Calculated properties

Q: What does RPBE//rev-vdW-DF2 give for HCO(ads) on C6H6-precovered Mo(321) with a C6H6 areal density of 1.2 × 10^14 cm⁻² (periodic surface cell of 1.67 square nanometres) (remark: the same calculation in rev-vdW-DF2 missed its lab check on clean surfaces; the clean surface's cell may differ in width)?
A: The change in adsorption energy from the clean surface (positive if weaker) is 0.01 eV.

Q: What does DFT (r2SCAN) give for interstitial H in amorphous In-Hf-Zn-O with an In:Hf:Zn atomic ratio of 3:1:2 (sample average) (remark: a learned potential made the glass; the activation energy is too high, to judge by measurements on In-Ga-Zn oxides)?
A: The long-range migration barrier from the deepest site (charge +1) is 1.31 eV.

Q: What does LAK on r²SCAN geometries give for a Zn atom (neighbours O at 1.90, 1.96, 2.03 and 2.06 Å; nearest metal Ga at 2.75 Å; 2.36 Å from the defect) at interstitial H (charge +1; as a hydroxyl; nearest metals Zn at 2.4 Å, Zn at 2.4 Å, Zn at 2.6 Å, Ga at 2.8 Å and Zn at 2.8 Å) in amorphous phase of In-Ga-Zn-O with 1:3:6 cation stoichiometry (remark: such values missed their lab check; a learned potential made the glass; includes a lasting rearrangement of the glass; the sign means little, as η is near 1)?
A: The quadrupole coupling C_Q of ⁶⁷Zn is 23.8 MHz and the field-gradient asymmetry η is 0.92.

Q: What does LC-ωPBE give for the Si dangling bond with one Ge, one O and one Si neighbour near the interface of HfO2/SiO2 on (001)-oriented Si0.75Ge0.25 strained to Si (0.6 Å into the Si0.75Ge0.25 from interface 1, the upper (001) face of Si0.75Ge0.25 against SiO2, total charge 0, reaction: Si• + H2O → Si-OH + H) (remark: one path at one site in one model; the released atom ends up bonded, not free; an end point may not be fully relaxed; the path dips below its start; the path dips below its end; the products have a lower arrangement; not checked against measurements)?
A: The reaction energy (final less initial state) is -0.13 eV.

Q: What does r²SCAN on HSE06 geometries give for a Ni-on-Al substitution in wurtzite aluminum nitride (charge -1, spin 1, about Cs symmetry, nucleus: Al with 4 N at 1.84 to 1.91 Å, 3.09 Å from the atom with the most spin, mean of 2 alike) (remark: the isotropic part lacks core polarization)?
A: The isotropic ²⁷Al hyperfine coupling a is 6.28 MHz and the axial ²⁷Al hyperfine coupling b (A∥ = a + 2b) is 0.72 MHz.

Q: What does HSE06 ΔSCF give for an O atom (bonded to 2 Si at 1.63 Å with an angle of 139°; 2.1 Å from the defect's centre; 4.7 Å into the amorphous SiO2 from the interface at the N face (000-1) of GaN) at an O vacancy (charge 0; 4.1 Å into the amorphous SiO2 from the interface at the N face (000-1) of GaN) in a stack of SiO2/GaN system (polar GaN orientations) (remark: atoms' shifts narrowly missed their lab check; one small model of the interface)?
A: The core-level O 1s binding-energy shift (relative to the mean line inside the amorphous SiO2 without the defect) is -0.24 eV.

Task: estimate the result of a mean-field microkinetic model on RPBE//rev-vdW-DF2 (worse than guessing on published processes) for thermal ALD of Cu on Cu(111) using Cu(hfac)(cod) followed by N2O (doses: 10 Pa for 2 s then 100 Pa for 10 s, with 5 s purges, cod: 1,5-cyclooctadiene, hfac: hexafluoroacetylacetonate) (remark: this model missed its lab check; the precursor already loosens a ligand as it lands; the model has no sink for the precursor's carbon, so any that stays limits growth; saturation is unsure, as dense layers rebuild the surface; no growth of Cu; that may be false, as this functional puts deposition too far uphill).
Answer: net Cu growth per cycle (100 °C) 0.00 atoms/nm², net Cu growth per cycle (200 °C) 0.00 atoms/nm², net Cu growth per cycle (300 °C) 0.00 atoms/nm² and net Cu growth per cycle (400 °C) 0.00 atoms/nm²

Task: estimate the ωB97X-D3(BJ) result for a ligand-exchange intermediate for Pt(CH2CHCH2)2(g) + BH3(g) → PtH(CH2CHCH2)(g) + BH2CH2CHCH2(g) (singlet state, old and new bonds both present).
Answer: Pt-C distance (bond that the reaction breaks) 2.24 Å, Pt-C Mayer bond order (bond that the reaction breaks) 0.93, B-H distance (bond that the reaction breaks) 1.38 Å, B-H Mayer bond order (bond that the reaction breaks) 0.51, Pt-H distance (bond that the reaction forms) 1.72 Å and Pt-H Mayer bond order (bond that the reaction forms) 0.46

Task: estimate the rev-vdW-DF2 result for a bilayer of boron phosphide on MoSSe (S-Mo-Se from the bottom) in AbA Ac stacking (sites lettered from the bottom, anions in capitals, strained to a common lattice) (remark: not checked against measurements).
Answer: electrostatic potential step (vacuum above minus below) 874.0 mV

Task: estimate the DFT (r2SCAN) result for an Ir-on-Pd substitution in palladium silicide (Pd2Si) [P-62m] (most stable of the symmetry-inequivalent sites).
Answer: Bader charge of Ir -1.48 e, magnetic moment of Ir 0 μB, relaxation volume 0.1 Å³, shortest Ir-Si distance 2.35 Å and shortest Ir-Pd distance 2.88 Å

Q: What does HISS give for oxygen interstitial near the heterointerface of an amorphous Al2O3 film on amorphous In3GaZn2O8 (5.0 Å deep in the a-Al2O3 layer measured from interface 2, with bonds to 2 Al and 1 O when charged 0, and to 3 Al when charged -2) (remark: one site in one model; its depth differs with its charge; the same calculation in HSE06 missed its lab check)?
A: The transition level above valence band of amorphous In3GaZn2O8 (0/-2) is 2.09 eV.

Task: estimate the hybrid DFT (HSE06) result for Zn_Hf defect near the interface between amorphous HfO2 and the amorphous InGaZn4O7 beneath it (z = 5.9 Å into a-HfO2 (z = 0 at interface 1), bonding neighbors: 6 O) (remark: one site in one model).
Answer: net spin moment (charge state -1) 1 μB, length of the Zn atom's shortest bond, to O (charge state -1) 1.917 Å, intrinsic atomic orbital (IAO) charge of the Zn atom (charge state -1) 1.54 e and largest Hirshfeld spin of one atom, on O (charge state -1) 0.58 μB

Q: What does DFT (PBEsol) give for perfect-crystal TaN (WC structure type) (minimal cell that admits no slip, under tension along the (0001) plane normal at 0 K, no transverse strain or shear, positive stress means tension)?
A: The normal stress (at 0% strain) is 0.2 GPa, the normal stress (at 3% strain) is 23.6 GPa, the normal stress (at 6% strain) is 43.0 GPa, the normal stress (at 9% strain) is 59.2 GPa, the normal stress (at 12% strain) is 72.7 GPa and the normal stress (at 15% strain) is 83.9 GPa.

Q: What does r²SCAN on HSE06 geometries give for C on O's site next to Ca on Ga's site in beta-Ga2O3 [C2/m] (charge 0, spin 1/2, on the O site with 3 Ga at a mean 1.91 Å and the Ga site with 6 O at a mean 2.00 Å, about C1 symmetry, nucleus: O with 1 C at 1.42 Å and 2 Ga at 1.91 to 2.18 Å, 1.42 Å from the atom with the most spin) (remark: in a test radical the isotropic part was over 25% off the all-electron value)?
A: The isotropic ¹⁷O hyperfine coupling a is -29.4 MHz and the axial ¹⁷O hyperfine coupling b (A∥ = a + 2b) is -22.6 MHz.

Q: What does DFT (r2SCAN) give for polar orthorhombic (Pca21) Hf0.5Zr0.5O2 with Ba on 3.12% of the cation sites and W on 3.12% of the cation sites (fully relaxed, single Hf15Zr15BaWO64 SQS) (remark: not checked against measurements)?
A: The lattice constant a is 5.298 Å, the lattice constant b is 5.077 Å and the lattice constant c is 5.107 Å.

Q: What does ωB97M-V//ωB97X-D3(BJ) give for gas-phase protolytic ligand exchange between GaF3 and HN(CH3)2 forming Ga(N(CH3)2)F2 and HF?
A: The reaction enthalpy at 298 K is 21.1 kJ/mol, the Gibbs energy of reaction at 100 °C and 1 bar is 27.4 kJ/mol, the Gibbs energy of reaction at 200 °C and 1 bar is 29.3 kJ/mol, the Gibbs energy of reaction at 300 °C and 1 bar is 31.0 kJ/mol and the Gibbs energy of reaction at 400 °C and 1 bar is 32.7 kJ/mol.

Task: estimate the harmonic transition-state theory on rev-vdW-DF2 result for SiH3CH3* dissociation to CH3* and SiH3* on Co–Si-terminated CoSi(100) with an adlayer of 20.5 Co atoms nm⁻² (periodic surface cell of 1.17 square nanometres) (remark: this method missed its lab check on clean surfaces' barriers; a pose with a barely broken bond is lower; an adsorbed state may be short-lived; it may split as it lands; the path may rise further; only an estimate, as no saddle converged; further bonds break past the saddle).
Answer: log10 of the forward rate constant in s⁻¹ (200 °C) 9.7, log10 of the forward rate constant in s⁻¹ (300 °C) 10.1 and log10 of the forward rate constant in s⁻¹ (400 °C) 10.4

Q: What does rev-vdW-DF2 give for an ordered monolayer of the carboxylic acid C5H10O2 (R-COOH → RCOO* + ½ H2, R = butyl) on bare Pd(111) (3.81 molecules per nm², 1 per cell) (remark: this kind of calculation missed its lab check; r2SCAN+rVV10's magnetism here may be an artefact)?
A: The monolayer thickness (from the uncoated surface's top atom to the molecules', not counting H) is 5.2 Å.

Task: estimate the binary-encounter-Bethe (BEB) theory on G0W0 levels//ωB97X-D3(BJ) result for gaseous GeCl3(OAc) (name: (acetato)trichlorogermane) (remark: this method missed its lab check).
Answer: peak total electron-impact ionization cross section 20.0 Å²

Task: estimate the r²SCAN on HSE06 geometries result for Ga on Hf's site next to Ti on Hf's site in HfZrO4 [Pc] (polar orthorhombic phase, Hf and Zr in alternate (001) planes, charge 0, spin 1/2, about C1 symmetry, nucleus: Zr with 7 O at 2.03 to 2.29 Å, 3.53 Å from the atom with the most spin) (remark: not checked against measurements; a lower, rearranged state exists).
Answer: quadrupole coupling eQVzz/h of ⁹¹Zr -27.9 MHz

Task: estimate the DFT (r2SCAN) result for an In atom (bonded to 5 O; 3.61 Å from the defect) at an O vacancy holding one H (charge -1; as H on metal; the missing O was bonded to 3 Ga; nearest metals Ga at 2.0 Å, Ga at 2.2 Å, Ga at 2.2 Å, Ga at 3.4 Å and In at 3.5 Å) in amorphous oxide of In and Ga in the atomic ratio 1:5 (remark: not checked against measurements; a learned potential made the glass; it may ionize in a larger cell; metals trap two of the electrons, and in HSE06 such forms are almost never as stable as charge +1; without the cell's charged background, about 0.2 eV higher per unit of positive charge; with the core hole its sign may differ).
Answer: initial-state In 1s binding-energy shift (relative to its element's mean in the defect-free film) 0.09 eV and initial-state In 1s binding-energy shift (relative to the same atom without the defect) -0.08 eV

Q: What does HSE06-D3(BJ)//r²SCAN+rVV10 give for the etch step (*O)3Si(OH) + HF(g) + HF(g) → (*O)3SiF + HF(g) + H2O(g) (HF replacing OH, with a second HF as the proton's relay) on a-SiO2 with 4.1 OH/nm² (initial Si site coordination: 4 O at 1.59/1.61/1.64/1.65 Å, A_cell = 1.45 nm²) (remark: not checked against measurements; one patch of a glass that a learned potential made; one site of one small amorphous model; the surface is metastable, as it has a lower form)?
A: The co-adsorption energy of both molecules before reaction (negative if bound) is -1.36 eV, the reaction energy (from the separated reactants to the separated products) is -0.07 eV, the reaction energy (from the separated reactants to the separated products, at the best site found) is -0.24 eV, the reaction energy (from the separated reactants to the adsorbed products, before desorption) is -0.80 eV and the desorption energy of both gaseous products is 0.74 eV.

Q: What does ωB97M-V//r²SCAN+rVV10 give for the reaction Sc(py)* + 3 F* → Sc vacancy + ScF3(py)(g) (py = pyridine) at a top Sc atom (originally bonded to 6 F) on ScF3(100) at its sixfold site (1.62 nm² cell) (remark: not checked against measurements; a state may be metastable; includes a rearrangement of the surface; the vacancy's form may be peculiar to r2SCAN+rVV10)?
A: The desorption energy of the etch product is 4.48 eV.

Task: estimate the RPBE//rev-vdW-DF2 result for the reaction Me-amd* → CH3NC(CH3)NCH2* + H* on Al-terminated Ni2Al3(10-11) (Me-amd: N,N'-dimethylacetamidinate) (remark: not checked against measurements).
Answer: reaction energy (each species adsorbed separately) -0.09 eV